Computed values

formula & space group & system & functional & remark & result \\
\hline
cobalt & Fm$\bar{3}$m & free-standing (100) nanofilm (thickness 2.94 nm), 17-layer slab at 300 K, current in the [011] direction & RPBE on rescaled PBEsol geometries & not checked against measurements; a lower magnetic state may have been missed & ballistic conductance per width (Fermi level shifted by -0.2 eV) 50.6 G₀/nm; ballistic conductance per width (Fermi level shifted by -0.1 eV) 52.2 G₀/nm; ballistic conductance per width (Fermi level shifted by +0.1 eV) 55.6 G₀/nm; ballistic conductance per width (Fermi level shifted by +0.2 eV) 55.2 G₀/nm \\
monoclinic HfO2 & P21/c & Nb on Hf's site next to interstitial N, charge -1, spin 1/2, about C1 symmetry, nucleus: Nb with 7 O at 2.00 to 2.33 Å and 1 N at 2.10 Å, part of the defect and with the most spin & DD-PBE0 on HSE06 geometries & transition-metal guests' couplings missed their lab check; this charge is never the stable one; much of the isotropic part may be the PAW potential's error; the PAW potential put a test molecule's isotropic part far off; the orbital term is left out, and may be large & isotropic ⁹³Nb hyperfine coupling a -253 MHz \\
gaseous SbFBr & - & name: bromofluoroantimony & G0W0@ωB97X-D3(BJ)//ωB97X-D3(BJ) & not checked against measurements & binding energy of occupied level 7 (counted from the highest, with levels of like energy grouped) 14.4 eV; binding energy of occupied level 8 (counted from the highest, with levels of like energy grouped) 14.5 eV; binding energy of occupied level 9 (counted from the highest, with levels of like energy grouped) 14.7 eV; binding energy of occupied level 10 (counted from the highest, with levels of like energy grouped) 14.9 eV; binding energy of occupied level 11 (counted from the highest, with levels of like energy grouped) 14.9 eV; binding energy of occupied level 12 (counted from the highest, with levels of like energy grouped) 18.0 eV \\
wurtzite gallium nitride & - & substitutional Fe on the Ga site adjacent to the F interstitial (Fe$_{\mathrm{Ga}}$–F$_{\mathrm{i}}$), charge -1, spin 5/2, about Cs symmetry, nucleus: Fe with 1 F at 1.95 Å and 4 N at 1.98 to 2.06 Å, part of the defect and with the most spin & DD-PBE0 on HSE06 geometries & transition-metal guests' couplings missed their lab check; the orbital term is left out, and may be large & isotropic ⁵⁷Fe hyperfine coupling a -16.3 MHz; axial ⁵⁷Fe hyperfine coupling b (A∥ = a + 2b) 0.11 MHz \\
gas-phase formation of WO(CH$_{3}$)F$_{3}$ and In(CH$_{3}$)$_{2}$F from WOF$_{4}$ and In(CH$_{3}$)$_{3}$ via ligand exchange & - & - & ωB97M-V//ωB97X-D3(BJ) & not checked against measurements & transition-state enthalpy at 298 K (relative to the separated reactants, singlet path, step 1 of 2) -32.6 kJ/mol \\
gas-phase formation of TaHI$_{4}$ and SiI(CH$_{3}$)$_{3}$ from TaI$_{5}$ and SiH(CH$_{3}$)$_{3}$ via ligand exchange & - & - & ωB97M-V//ωB97X-D3(BJ) & not checked against measurements & activation enthalpy at 298 K (from separated reactants, singlet path) 34.2 kJ/mol \\
amorphous In-Ga mixed oxide with a molar In-to-Ga ratio of 1:2 & - & O atom (bonded to 2 In and 1 Ga; 3.24 Å from the defect) at interstitial H (charge -1; as H on metal; nearest metals In at 1.8 Å, In at 2.0 Å, Ga at 2.7 Å, Ga at 2.9 Å and Ga at 3.0 Å) & r2SCAN & not checked against measurements; a learned potential made the glass; usually not the lowest form at this charge; without the cell's charged background, about 0.2 eV higher per unit of positive charge; with the core hole its sign may differ & initial-state O 1s binding-energy shift (relative to its element's mean in the defect-free film) -0.44 eV; initial-state O 1s binding-energy shift (relative to the same atom without the defect) -0.25 eV \\
rutile GeO2 & P42/mnm & Ga on Ge's site next to Ga on Ge's site, in its lowest form at each charge & HSE06 & the supercell may bias an open shell's anisotropy; not checked against measurements & slope of the formation energy with tensile biaxial strain in the (001) plane (charge 0) -121 meV/%; slope of the formation energy with tensile strain under uniaxial stress along [100] (charge 0) -33 meV/% \\